First-principles data

Cs2CuCmBr6 (#225) by r²SCAN+rVV10 -> absolute local spin moment on curium including SOC 6.55 μB
Am2(CO3)2(C2O4)·2H2O (#38) by r2SCAN -> modulus of the Am atomic spin moment with SO coupling 5.40 μB, total spin magnetic moment with spin-orbit coupling 5.84 μB per formula unit
RbMgPuBr6 (#163) by r²SCAN+U -> modulus of the Pu atomic spin moment with SO coupling 4.65 μB, total spin magnetic moment with spin-orbit coupling 4.86 μB per formula unit
CrTeS (#156) by r²SCAN+rVV10 -> modulus of the Cr atomic spin moment with SO coupling 2.62 μB, modulus of the Te atomic spin moment with SO coupling 0.16 μB, total spin magnetic moment with spin-orbit coupling 2.58 μB per formula unit
Rb3PuBr7 (#8) by r²SCAN+rVV10 -> modulus of the Pu atomic spin moment with SO coupling 3.82 μB
NaAuUS3 (Cmcm) by r2SCAN -> modulus of the U atomic spin moment with SO coupling 1.78 μB
FeGeOTe (P212121) by r2SCAN -> modulus of the Fe atomic spin moment with SO coupling 3.03 μB
FrAmI3 (#63) by r²SCAN+rVV10 -> modulus of the Am atomic spin moment with SO coupling 6.55 μB, total spin magnetic moment with spin-orbit coupling 6.87 μB per formula unit
MnRuIrSi (#216) by r2SCAN -> modulus of the Mn atomic spin moment with SO coupling 3.60 μB
TaV2Fe3 (#123) by r2SCAN -> modulus of the Ta atomic spin moment with SO coupling 0.23 μB, modulus of the V atomic spin moment with SO coupling 1.28 μB, total spin magnetic moment with spin-orbit coupling 2.81 μB per formula unit
Li6VAt8 (#225) by r²SCAN+rVV10 -> modulus of the V atomic spin moment with SO coupling 2.76 μB
Ni7Pt2Cu (#2) by r2SCAN -> modulus of the Pt atomic spin moment with SO coupling 0.27 μB, total spin magnetic moment with spin-orbit coupling 5.74 μB per formula unit
GdYScSbO7 (Imma) by r2SCAN -> modulus of the Gd atomic spin moment with SO coupling 6.84 μB
CeIr3B2 (#191) by r2SCAN -> modulus of the Ce atomic spin moment with SO coupling 0.83 μB, total spin magnetic moment with spin-orbit coupling 0.83 μB per formula unit
Ba2TaSe2S2 (I4/mmm) by r²SCAN+rVV10 -> modulus of the Ta atomic spin moment with SO coupling 0.27 μB
MnNiAu (#44) by r2SCAN -> modulus of the Mn atomic spin moment with SO coupling 3.85 μB, modulus of the Ni atomic spin moment with SO coupling 0.65 μB
CoRh2Ir8 (#12) by r2SCAN -> modulus of the Co atomic spin moment with SO coupling 1.94 μB
LiNpBr6 (#148) by r²SCAN+rVV10 -> modulus of the Np atomic spin moment with SO coupling 2.19 μB
Ba3InCmS6 (#167) by r²SCAN+rVV10 -> absolute local spin moment on curium including SOC 6.53 μB
K4W2OCl10 (#139) by r²SCAN+U+rVV10 -> modulus of the W atomic spin moment with SO coupling 0.83 μB, modulus of the O atomic spin moment with SO coupling 0.27 μB
Tl3Cu2CrF9 (C2/m) by r²SCAN+U -> modulus of the Cu atomic spin moment with SO coupling 0.41 μB, modulus of the Cr atomic spin moment with SO coupling 2.42 μB, total spin magnetic moment with spin-orbit coupling 3.99 μB per formula unit
Rh3In2Sn (P-3m1) by r2SCAN -> modulus of the Rh atomic spin moment with SO coupling 0.29 μB, total spin magnetic moment with spin-orbit coupling 0.91 μB per formula unit
FeNiIr6 (#123) by r2SCAN -> modulus of the Fe atomic spin moment with SO coupling 3.16 μB, modulus of the Ni atomic spin moment with SO coupling 0.78 μB, total spin magnetic moment with spin-orbit coupling 1.94 μB per formula unit
NiSbO2 (C2221) by r²SCAN+U -> modulus of the Ni atomic spin moment with SO coupling 1.04 μB
Cm(CN2)Cl (#11) by r2SCAN -> absolute local spin moment on curium including SOC 6.36 μB
Ca2YNpO6 (#146) by r2SCAN -> modulus of the Np atomic spin moment with SO coupling 1.69 μB, total spin magnetic moment with spin-orbit coupling 1.88 μB per formula unit
Fe2Ir3Zn (#123) by r2SCAN -> modulus of the Fe atomic spin moment with SO coupling 3.44 μB, total spin magnetic moment with spin-orbit coupling 9.17 μB per formula unit
NaGeOsO5 (C2/c) by r2SCAN -> modulus of the Os atomic spin moment with SO coupling 1.07 μB
HfTi2AlN (#123) by r2SCAN -> modulus of the Ti atomic spin moment with SO coupling 0.22 μB
SrEuCd2Sn2 (P3m1) by r2SCAN -> modulus of the Eu atomic spin moment with SO coupling 6.87 μB
MnNi4Pt5 (#47) by r2SCAN -> modulus of the Mn atomic spin moment with SO coupling 3.92 μB, modulus of the Ni atomic spin moment with SO coupling 0.93 μB, total spin magnetic moment with spin-orbit coupling 0.60 μB per formula unit
BaCe2NpN5 (#71) by r2SCAN -> modulus of the Ce atomic spin moment with SO coupling 0.44 μB, modulus of the Np atomic spin moment with SO coupling 1.04 μB